compound & space group & case & method & remark & result \\
\hline
beta-Ga$_{2}$O$_{3}$ & - & O-site Te, charge 0, on the O site with 3 Ga at 1.84 to 1.94 Å, atom: Ga with 3 O at 1.82 to 1.85 Å and 1 Te at 2.43 Å, 2.4 Å from the defect & r2SCAN ΔSCF & such values missed their lab check, which had only other elements & core-level Ga 2p binding-energy shift (relative to the same site in the perfect crystal) 0.14 eV; core-level Ga 2p binding-energy shift (relative to the mean over Ga's sites in the perfect crystal) 0.19 eV; initial-state part of the Ga 2p shift (relative to the same site in the perfect crystal) 0.57 eV; final-state (screening) part of the Ga 2p shift (relative to the same site in the perfect crystal) -0.43 eV \\
N on O's site in amorphous InGaZnO4 & - & at an O site originally bonded to Ga at 1.83 Å, Ga at 1.85 Å, Zn at 1.96 Å, Fermi level at the conduction band minimum, against ½N2 and ½O2 & HSE06 hybrid DFT & a learned potential made the glass; not checked against measurements, and a related check on crystals missed; one site in one model & formation energy (charge +1) 5.93 eV; formation energy (charge -1) 4.01 eV \\
gaseous tBuI⁺ & - & doublet, cation of: tert-butyl iodide & ωB97X-D3(BJ) & - & least positive Hirshfeld charge on one CH3 group 0.12 e; most positive Hirshfeld charge on one CH3 group 0.13 e; Hirshfeld charge on the C atom that bears no H 0.07 e; Hirshfeld charge on the I atom 0.55 e; lowest Hirshfeld spin population on one CH3 group 0.00; highest Hirshfeld spin population on one CH3 group 0.03 \\
β-Si3N4(0001) with 6.0 NH2 and 6.0 NH per nm² & - & C atom (in C6H16HfN2; bonded to 3 H and C; one of 2 alike) of the adsorbed product of the step N-H* + N-Hf(NEtMe)3* → (N)2Hf(NEtMe)2* + HNEtMe (earlier: Hf(NEtMe)4 binds at N-H and loses NEtMe as HNEtMe), coverage 0.67 per nm² & HSE06 ΔSCF on r2SCAN+rVV10 geometries & its lab check passed, but had no case like this; the product may have lower forms & core-level C 1s binding energy (from the vacuum level of the adsorbate-free surface, calibrated to one measured line) 288.91 eV \\
SiHBr$_{3}$(ads) → SiHBr$_{2}$(ads) + Br(ads) on TiSi(210) (Si termination, b < c < a setting) & - & - & harmonic transition-state theory on optB88-vdW//rev-vdW-DF2 & the same calculation in rev-vdW-DF2 missed its lab check on barriers; it probably has a faster way to split & log10 of the forward rate constant in s⁻¹ (200 °C) 11.3; log10 of the forward rate constant in s⁻¹ (300 °C) 11.5; log10 of the forward rate constant in s⁻¹ (400 °C) 11.6; log10 of the backward rate constant in s⁻¹ (300 °C, per site at unit coverages) 4.2; log10 of the reaction probability per collision from the gas (300 °C) 0.0 \\
non-crystalline In–Ga–Zn oxide with [In]:[Ga]:[Zn] = 4:2:3 & - & Zn atom (bonded to 4 O; 3.17 Å from the defect) at interstitial H (charge +1; as a hydroxyl; nearest metals Zn at 2.4 Å, In at 2.5 Å, Zn at 2.6 Å, In at 2.7 Å and Ga at 3.0 Å) & r2SCAN meta-GGA & such values missed their lab check; a learned potential made the glass & quadrupole coupling C_Q of ⁶⁷Zn -13.9 MHz; field-gradient asymmetry η 0.47 \\
Lu2Au2In & P4/mbm & r2SCAN structure & r2SCAN+SOC & - & ballistic conductance per area (across the (001) plane) 0.630 ×10¹⁵ S/m²; ballistic conductance per area (across the (100) plane) 0.268 ×10¹⁵ S/m²; ballistic conductance per area (across the (110) plane) 0.259 ×10¹⁵ S/m²; ballistic conductance per area (across the (101) plane) 0.599 ×10¹⁵ S/m²; ballistic conductance per area (across the (111) plane) 0.573 ×10¹⁵ S/m² \\
freestanding HfO$_{2}$ membrane with (-111) faces and 6 cation layers, derived from the monoclinic P21/c polymorph & - & bare, doped with 1 Nb for Hf and 1 N for O per 44 Å² cell, dopants in the second cation layer & r2SCAN+rVV10 & not checked against measurements & shortest distance from Nb to N 2.02 Å; mean change in the bond vectors far from the dopants 0.01 Å \\
second intermediate in the aqueous cleavage of the Si-Si bond of Si(OH)3-SiH3 (a cluster model of silicon) by F⁻ & - & 4 further explicit waters, etchant at 1 mol/L, associative path; at this point: with the bond broken and a new group on the center & ωB97M-V/SMD//B3LYP-D4 & - & intrinsic atomic orbital charge on the central Si 1.99 e; intrinsic atomic orbital charge on the leaving Si -0.27 e; Si-F Wiberg bond order (new bond) 0.61 \\
an O vacancy near the interface of amorphous ZrO2 on amorphous Al2O3 & - & 5.6 Å into the amorphous ZrO2 from interface 2, at a site bonded to 3 Zr & r2SCAN meta-GGA & one site in one model; a nearby site is lower; a lower state of another sort isn't counted; the defect moves or rebonds away from this site; includes a wider rearrangement of the stack; not converged with the cell's size; a lower structure may be missing; the same calculation in HSE06 missed its lab check & transition level above valence band of amorphous ZrO2 (+2/+1) 2.27 eV \\
c-Si & - & In at a substitutional site next to B at a substitutional site, charge -1, spin 1/2, about C3v symmetry, nucleus: Si with 4 Si at 2.36 to 2.39 Å, 3.54 Å from the atom with the most spin, mean of 3 alike & PBEsol on HSE06 geometries & - & net spin on the atom (in its Voronoi cell) 0.039 electrons \\
Si3Ge (P-4m2) with Al on 2.08% of the Si sites (7.5×10²⁰ cm⁻³) & - & ordered alloy, periodic array of neutral dopants, site beside 2 Si and 2 Ge, at the undoped r2SCAN lattice, site symmetry mm2, no spin-orbit coupling & TASK on r2SCAN geometries & the same calculation in HSE06 missed its lab check; another form is close in energy, and other methods may prefer it & optical effective mass along c (undoped host with as many holes in rigid bands) 0.314 m_e; optical effective mass perpendicular to c (undoped host with as many holes in rigid bands) 0.315 m_e \\